Simulation summary

Calculations on orthorhombic TiZrPbSrO6 (space group #25) with HSE06 yield a computed energy gap of 3.7 eV. Calculations on C1b PtMnSb with HSE06 yield a total magnetic moment per atom of 1.4 μB per atom. Experiment gives it a saturation moment per atom of 1.3 μB (C1b, approximate value). Calculations on tetragonal Al3HgLa (space group #107) with RPBE (remark: doubtful) yield a density of states within about 0.2 eV of the Fermi energy of 0.386 states/eV per atom. With MACE-MPA-0 (machine-learned potential), we obtain for LaYAl2O6 (space group R32) (+1.2% biaxial strain in the (0001) plane) a mean atomic volume of 11 Å³/atom. Calculations on MnPtAgGe (space group F-43m) with PBE yield a density of states within about 0.2 eV of the Fermi energy of 0.338 states/eV per atom, a Fermi velocity averaged over the Fermi surface of 6.101 10⁵ m/s, a spin polarization around the Fermi energy of 1.09 % and a largest on-site spin moment of 4.172 μ_B. With Stillinger-Weber (force field), we obtain for rhombohedral ZnHgSTe (space group #160) an arithmetic mean of the Voigt and Reuss shear moduli of 23.82 GPa, an E_Hill of 63.65 GPa, a C11 of 99.95 GPa, a C12 of 49.96 GPa, a C13 of 45.31 GPa and a C33 of 102.2 GPa. With PET-MAD-S 1.6 (machine-learned potential), we obtain for ScAl2BSb4 (space group P3m1) a softest optical mode frequency at q = 0 (negative if unstable) of 19.91 1/cm. With PBE, we obtain for trigonal TiZrRuN3 (space group #156) (lattice fixed to that of HfZrTiN3) a density of states within about 0.2 eV of the Fermi energy of 0.486 states/eV per atom.